| crystal | space group | theory | remark | D(E) averaged from about 0.4 eV below to about 0.4 eV above E$_{F}$ [states/eV per atom] |
|---|---|---|---|---|
| trigonal AgGaO$_{2}$ | P3m1, No. 156 | DFT (PBEsol) | doubtful | 0.184 |